First-principles data

Formula & Space group & Theory & Result \\
\hline
PrCd$_{11}$ & #221 & r²SCAN & number of electrons in occupied 5d states per Pr atom 3.0; occupied Pr 5d band center relative to the Fermi level -1.72 eV; number of electrons in occupied 4d states per Cd atom 10; occupied Cd 4d band center relative to the Fermi level -9.30 eV \\
Bi$_{2}$NiUO$_{8}$ & #65 & r2SCAN+U & number of electrons in occupied 6d states per U atom 1.7; occupied U 6d band center relative to the Fermi level -4.66 eV; number of electrons in occupied 5f states per U atom 2.4; occupied U 5f band center relative to the Fermi level -3.08 eV; number of electrons in occupied 2p states per O atom 4.8; occupied O 2p band center relative to the Fermi level -3.51 eV \\
Ba$_{4}$SrFe$_{5}$O$_{15}$ & #123 & r2SCAN+U & number of electrons in occupied 5p states per Ba atom 5.9; occupied Ba 5p band center relative to the Fermi level -9.98 eV; number of electrons in occupied 3d states per Fe atom 5.6; occupied Fe 3d band center relative to the Fermi level -5.92 eV; number of electrons in occupied 2p states per O atom 5.1; occupied O 2p band center relative to the Fermi level -2.23 eV \\
LaAuGa & #44 & r²SCAN & number of electrons in occupied 4s states per Ga atom 1.2; occupied Ga 4s band center relative to the Fermi level -6.32 eV; number of electrons in occupied 4p states per Ga atom 2.3; occupied Ga 4p band center relative to the Fermi level -2.26 eV \\